Calculations on a Zn atom (bonded to 4 O at 1.98 to 2.04 Å) in non-crystalline In-Zn oxide of metal composition In:Zn = 1:5 (defect-free, quenched sample 3) with HSE06 on r2SCAN geometries (remark: such values missed their lab check; a learned potential made the glass) yield a ⁶⁷Zn NQCC (C_Q) of 22.1 MHz. With LAK on r2SCAN geometries, we obtain for a Zn atom (bonded to 4 O; 2.64 Å from the defect) at an O vacancy (charge +2; the missing O was bonded to 4 Zn; nearest metals Zn at 2.0 Å, Zn at 2.2 Å, Zn at 2.6 Å, Zn at 2.9 Å and Zn at 3.3 Å) in non-crystalline Ga-Zn oxide of metal composition Ga:Zn = 1:5 (remark: such values missed their lab check; a learned potential made the glass; the sign means little, as η is near 1) a ⁶⁷Zn NQCC (C_Q) of 11.5 MHz. With DFT-r2SCAN, we obtain for a Zn atom (bonded to 4 O; 2.86 Å from the defect) at interstitial H (charge -1; as H on metal; nearest metals Ga at 1.6 Å, Zn at 2.9 Å, Zn at 3.1 Å, Ga at 3.2 Å and Zn at 3.4 Å) in non-crystalline Ga-Zn oxide of metal composition Ga:Zn = 1:2 (remark: such values missed their lab check; a learned potential made the glass; usually not the lowest form at this charge) a ⁶⁷Zn NQCC (C_Q) of 22.6 MHz and an asymmetry parameter η of the electric field gradient tensor of 0.51. With HSE06 on r2SCAN geometries, we obtain for a Zn atom (bonded to 5 O; to 4 O without the defect; 3.20 Å from the defect) at interstitial H (charge -1; as H on metal; nearest metals Ga at 1.6 Å, Ga at 2.7 Å, Zn at 2.8 Å, Zn at 3.0 Å and Ga at 3.0 Å) in amorphous Ga-Zn oxide (Ga:Zn = 2:1) (remark: such values missed their lab check; a learned potential made the glass; usually not the lowest form at this charge; includes a lasting rearrangement of the glass; the sign means little, as η is near 1) a ⁶⁷Zn NQCC (C_Q) of 9.6 MHz. Calculations on a Zn atom (bonded to 4 O; 3.62 Å from the defect) at an O vacancy (charge +2; the missing O was bonded to 1 In and 3 Zn; nearest metals Zn at 2.1 Å, Zn at 2.1 Å, In at 2.5 Å, Zn at 2.8 Å and In at 3.3 Å) in non-crystalline In-Zn oxide of metal composition In:Zn = 1:3 with DFT-r2SCAN (remark: such values missed their lab check; a learned potential made the glass) yield a ⁶⁷Zn NQCC (C_Q) of 26.2 MHz and an asymmetry parameter η of the electric field gradient tensor of 0.31. With HSE06 on r2SCAN geometries, we obtain for a Zn atom (bonded to 3 O; to 4 O without the defect; 2.74 Å from the defect) at an O vacancy holding two H (charge +2; as one H on metal and a hydroxyl; the missing O was bonded to 4 Zn; nearest metals Zn at 1.8 Å, Zn at 2.1 Å, Zn at 2.7 Å, Zn at 2.9 Å and Ga at 3.5 Å) in amorphous indium gallium zinc oxide with an atomic ratio of In:Ga:Zn = 1:3:6 (remark: such values missed their lab check; a learned potential made the glass) a ⁶⁷Zn NQCC (C_Q) of 51.7 MHz. Calculations on a Zn atom (bonded to 4 O; 3.37 Å from the defect) at interstitial H (charge -1; as H on metal; nearest metals Ga at 1.6 Å, In at 2.1 Å, In at 2.9 Å, Zn at 3.4 Å and Ga at 3.7 Å) in amorphous indium gallium zinc oxide with an atomic ratio of In:Ga:Zn = 2:1:3 with LAK on r2SCAN geometries (remark: such values missed their lab check; a learned potential made the glass; usually not the lowest form at this charge; includes a lasting rearrangement of the glass) yield a ⁶⁷Zn NQCC (C_Q) of 27.4 MHz. Calculations on a Zn atom (bonded to 4 O; 3.24 Å from the defect) at an O vacancy holding one H (charge -1; as H on metal; the missing O was bonded to 4 Zn; nearest metals Zn at 1.7 Å, Zn at 1.8 Å, Zn at 2.3 Å, Zn at 3.2 Å and Zn at 3.4 Å) in amorphous In-Zn oxide (In:Zn = 1:2) with DFT-r2SCAN (remark: such values missed their lab check; a learned potential made the glass; it may ionize in a larger cell; metals trap two of the electrons, and in HSE06 such forms are almost never as stable as charge +1; includes a lasting rearrangement of the glass) yield a ⁶⁷Zn NQCC (C_Q) of 6.4 MHz and an asymmetry parameter η of the electric field gradient tensor of 0.78. With LAK on r2SCAN geometries, we obtain for a Zn atom (bonded to 3 O; to 4 O without the defect; 3.99 Å from the defect) at an O vacancy (charge +2; the missing O was bonded to 2 Ga and 1 Zn; nearest metals Ga at 1.7 Å, Ga at 2.0 Å, Zn at 2.3 Å, Ga at 2.6 Å and Ga at 2.7 Å) in non-crystalline Ga-Zn oxide of metal composition Ga:Zn = 1:1 (remark: such values missed their lab check; a learned potential made the glass) a ⁶⁷Zn NQCC (C_Q) of 48.2 MHz. Calculations on a Zn atom (bonded to 4 O; 3.14 Å from the defect) at interstitial H (charge -1; as H on metal; nearest metals Zn at 1.7 Å, Zn at 1.8 Å, Zn at 2.8 Å, Zn at 3.1 Å and In at 3.5 Å) in non-crystalline In-Zn oxide of metal composition In:Zn = 1:1 with HSE06 on r2SCAN geometries (remark: such values missed their lab check; a learned potential made the glass; usually not the lowest form at this charge) yield a ⁶⁷Zn NQCC (C_Q) of 12.6 MHz. With LAK on r2SCAN geometries, we obtain for a Zn atom (bonded to 4 O; 2.45 Å from the defect) at two interstitial H from a split H2 (charge 0; as one H on metal and a hydroxyl; the metals nearest to either H are Zn at 1.6 Å, Zn at 2.5 Å, In at 2.6 Å, In at 2.6 Å and In at 2.8 Å) in amorphous In-Ga-Zn oxide (In:Ga:Zn = 1:1:2) (remark: such values missed their lab check; a learned potential made the glass) a ⁶⁷Zn NQCC (C_Q) of 26.9 MHz.